Q: What does DFT-LDA give for rhombohedral NiAlO2 [R-3m, rhombohedral]?
A: The shear modulus is 110 GPa and the Young's modulus is 281 GPa.

Task: estimate the r2SCAN meta-GGA result for hexagonal KB4CN3 [P-6m2, hexagonal].
Answer: volume 14.3 Å³/atom

Task: estimate the HSE06 hybrid DFT result for HgAl2S4 [Fd-3m].
Answer: calculated band gap 2.41 eV

Task: estimate the r2SCAN meta-GGA result for tetragonal Mg4Co2Rh5As3P3 [P4/mmm, tetragonal].
Answer: volume 14.4 Å³/atom

Task: estimate the r2SCAN meta-GGA result for monoclinic Na2CdSiSe4 [Pc, monoclinic].
Answer: volume 28.3 Å³/atom

Q: What does r2SCAN meta-GGA give for hexagonal ZnWN2 [P63/mmc, hexagonal]?
A: The formation energy is -0.38 eV/atom.

Task: estimate the r2SCAN meta-GGA result for tetragonal Na2ZnSiSe4 [I-42m, tetragonal].
Answer: shear modulus 15 GPa and Young's modulus 38 GPa

Task: estimate the r2SCAN meta-GGA result for In4AlAs5 [I-4].
Answer: electronic permittivity by r2SCAN 11.52

Task: estimate the r2SCAN meta-GGA result for tetragonal Ca2Be(SeO4)F4 [I-4m2, tetragonal].
Answer: volume 12.9 Å³/atom

Q: What does r2SCAN+rVV10 give for InGa3N4 [Cm]?
A: The density is 6.42 g/cm³, the energy above competing phases is 54 meV/atom and the cohesive energy is 4.38 eV/atom.

When Y2Ti2O7 (Fd-3m) is measured, the density is 5.03 g/cm³ (pyrochlore, directly measured density).
Task: estimate the r2SCAN meta-GGA result for pyrochlore Y2Ti2O7 [Fd-3m].
Answer: density 4.98 g/cm³, energy above competing phases 9 meV/atom and cohesive energy 7.05 eV/atom

Task: estimate the r2SCAN meta-GGA result for cubic CaMgNiH4 [P213, cubic].
Answer: calculated band gap 2.17 eV

Q: What does r2SCAN meta-GGA give for a tetragonal Pd3As(100) slab [P42/n, tetragonal]?
A: The adsorption energy of whole H2 in r2SCAN is -0.48 eV.

Q: What does r2SCAN meta-GGA give for the (010) surface of Sc2Hf3Ir3Cu2Sn2Sb3 [Imm2]?
A: The work function is 4.16 eV.

Task: estimate the HSE06 hybrid DFT result for triclinic La6MgO4(PO4)4 [P-1, triclinic].
Answer: static dielectric constant 16.8

Q: What does HSE06 with spin-orbit coupling where it matters, at 300 K give for TlGeCl3 [Pna21] (carriers: holes)?
A: The density-of-states mass of the holes in HSE06 is 0.60 mₑ.

Q: What does r2SCAN+rVV10 give for orthorhombic Hg(OH)F [P212121, orthorhombic]?
A: The calculated least direct gap is 1.87 eV.

Q: What does G0W0 with spin-orbit coupling give for rhombohedral LiAsF6 [R-3, rhombohedral]?
A: The calculated band gap is 11.37 eV.

Task: estimate the r2SCAN meta-GGA result for tetragonal LaUS2 [P4/nmm, tetragonal].
Answer: formation energy -2.06 eV/atom

Task: estimate the HSE06 hybrid DFT result for Gd3Lu4ScH8O8 [P-4m2].
Answer: calculated band gap 4.25 eV

Task: estimate the r2SCAN+rVV10 result for orthorhombic K2Pt2Te [Fmmm, orthorhombic].
Answer: formation energy -0.35 eV/atom

Task: estimate the r2SCAN meta-GGA result for monoclinic LuHf2ZrN5 [Cm, monoclinic].
Answer: density 9.02 g/cm³, energy above competing phases 61 meV/atom and cohesive energy 7.05 eV/atom

Q: What does r2SCAN+rVV10 give for monoclinic Na2ZrSnTe4 [P2/c, monoclinic]?
A: The density is 5.26 g/cm³, the energy above competing phases is -5 meV/atom and the cohesive energy is 3.64 eV/atom.

Q: What does r2SCAN meta-GGA give for CoAlO3 [R-3]?
A: The magnetic moment is 0.00 μB/atom.